Crystal; Functional; Remark; log10 of the site-normalized backward rate constant in s⁻¹ at unit coverages, 300 °C
elementary step SiClOH* + * → SiOH* + Cl* on tetragonal WSi2(112) with Si termination; harmonic transition-state theory on RPBE//rev-vdW-DF2; a lower minimum than the products' lies just after the saddle; 7.1